Simulation summary

paramontroseite O2V (space group Pnma, no. 62), Ca_V defect, 1 out of 8 by DFT (r2SCAN) => substitution energy -0.3 eV
AlGa3Sb4 (space group Pm, no. 6), Cd_Al defect, 1 out of 4 by hybrid DFT (HSE06) => calculated widest gap near the Fermi level 0.585 eV, calculated gap between filled and empty levels 0.000 eV
(1 0 0) Al2MnO8W surface (space group Cmmm, no. 65), 9.3 Å thick by DFT (r2SCAN) => surface energy 2.3 J/m2
CoPd2 (space group Immm, no. 71) by PET-OMat-S (machine-learned potential) => formation energy 0.0 eV/atom
Ba5Zn4Ga (space group P4/mmm) by MACE-MPA-0 (machine-learned potential) => shear modulus (Hill average) 17.67 GPa, Young's modulus (Hill average) 43.42 GPa, elastic constant C11 47.97 GPa, elastic constant C12 15.64 GPa, elastic constant C13 16.33 GPa, elastic constant C33 47.19 GPa
AsBeHSr (space group P3m1, no. 156) by DFT (LDA) => electron effective mass 0.67 m_e
Y2SSe2 (space group Cmcm), neutral S vacancy, 30-atom cell by optPBE-vdW (remark: doubtful: the moment doesn't fit the electron count, so bands are partly filled on this k-mesh) => net spin moment of the cell 0.745 μB, largest spin moment on one atom 0.068 μB
Al4MgPd3Y2 (space group P-4m2, no. 115), neutral V_Y defect, 40 atoms/cell by SOGGA11 => density of states within about 0.4 eV of the Fermi level 0.582 states/eV per atom
(1 0 0) BaMg2Si2 surface (space group I4/mmm, no. 139), 9.2 Å thick by DFT (r2SCAN) => work function 3.0 eV
Mg3Pd2AuGa3 (space group P-62m), In substituting for Mg, 1 in 9 by DFT (r2SCAN) (remark: doubtful) => density of states within about 0.4 eV of the Fermi level 0.272 states/eV per atom
As2CuPd7 (space group I4/mmm, no. 139), Si_As defect, 1 out of 6 by DFT (r2SCAN) => lattice constant a 3.979 Å, lattice constant c 19.64 Å, mean distance from the doped site to its 8 nearest neighbours 2.447 Å, change in volume per atom -0.908 %
(11-20) NiAs-type SeTi surface (space group P63/mmc, no. 194), 8.4 Å thick by DFT (r2SCAN) => work function 3.8 eV
(1 0 1) CoGaZr4 surface (space group P4/mcc, no. 124), 8.3 Å thick by DFT-PBEsol => work function 3.7 eV
La2MgZn (space group Fm-3m, no. 225) by PET-MAD-S 1.6 (machine-learned potential) => longitudinal speed of sound in a polycrystal 3.032 km/s, transverse speed of sound in a polycrystal 1.410 km/s, elastic Debye temperature 154.3 K
AlCo4Y (space group P-6m2, no. 187), Rh_Co defect (6-fold site), 1 out of 24 by DFT-PBEsol => density of states within about 0.4 eV of the Fermi level 1.115 states/eV per atom, spin polarisation near the Fermi level -49.36 %, net spin moment of the cell 24.27 μB, largest spin moment on one atom 1.368 μB
(10-10) Bi2SbTe surface (space group R-3m, no. 166), 8.0 Å thick by DFT-PBEsol => work function 4.3 eV
CoFe5GeMn (space group Pm, no. 6) by MACE-MPA-0 (machine-learned potential) => shear modulus (Hill average) 67.83 GPa, Young's modulus (Hill average) 179.4 GPa, highest zone-centre vibration of the computed cell 279.5 cm⁻¹, energy of mixing from Fe6CoGe and Mn6CoGe in the R-3m structure 18.64 meV/atom, Poisson's ratio (Hill average) 0.323, longitudinal speed of sound in a polycrystal 5.633 km/s
Y2Cr3FeCo2C2 (space group Fmmm) by DFT-PBEsol (remark: not the ground state) => mean distance from Cr to its 2 nearest neighbours 2.000 Å
In2Pd7Sr3 (space group C2/m, no. 12), neutral V_Pd defect (6-fold site), 36-atom supercell, referenced to the pure elements by DFT (r2SCAN) => formation energy 1.9 eV
NiAl3 (space group Pnma) by MEAM (force field) => volume 15 Å³/atom
6H-Ba4O9Ta2 (space group P63/m, no. 176), Hf_Ta defect, 1 out of 4 by WC => net spin moment of the cell 0.999 μB, largest spin moment on one atom 0.166 μB
(1 0 0) Co8Fe surface (space group I4/mmm, no. 139), 3.7 Å thick by hybrid DFT (HSE06) (remark: doubtful: it includes the strain energy of another functional's geometry) => surface energy 2.3 J/m2
PdTiZr (space group P4/mmm, no. 123) by DFT-PBEsol => density of states within about 0.2 eV of the Fermi level 0.745 states/eV per atom, shear modulus (Hill average) 51.16 GPa, Young's modulus (Hill average) 137.2 GPa, elastic constant C11 213.8 GPa, elastic constant C12 93.66 GPa, elastic constant C13 128.3 GPa
CHfSbZr (space group P-3m1, no. 164), neutral V_Hf defect, 32-atom supercell, referenced to the pure elements by r²SCAN+SOC (remark: doubtful: it includes the strain energy of another functional's geometry) => formation energy 3.6 eV
(1 1 0) B19 MoPt surface, 5.8 Å thick by DFT-PBEsol => mean distance to the nearest neighbour 2.620 Å, distance between the film's outermost nuclei 4.465 Å, shortest distance between two atoms 2.586 Å
(1 1 0) Ge3Y surface (space group Cmcm, no. 63), 3.9 Å thick by hybrid DFT (HSE06) => calculated band gap 0.0 eV
CoCu8FePt6 (space group P-1, no. 2) by r²SCAN+rVV10 => magnetic moment 0.3 μB/atom
chalcopyrite ZnGeAs2 (space group I-42d) by DFT-PBEsol => shear modulus (Hill average) 39.95 GPa, Young's modulus (Hill average) 100.3 GPa, elastic constant C11 104.7 GPa, elastic constant C12 50.22 GPa, elastic constant C13 50.40 GPa, elastic constant C33 104.5 GPa
Br10RbS2Ta2Tl3 (space group Pmm2, no. 25) by DD-r²SCANH => calculated band gap 3.3 eV
(1 0 0) GeO6V2 surface (space group C2/m, no. 12), 20.6 Å thick by vdW-DF2 => work function 6.3 eV
Hg10SSeTe8 (space group P1), neutral Te vacancy (site 3 of 8), 40-atom cell, from the pure elements by DFT (r2SCAN) => formation energy 1.2 eV
Ge4NbNi2Zr (space group P4mm, no. 99) by HISS => calculated band gap 0.0 eV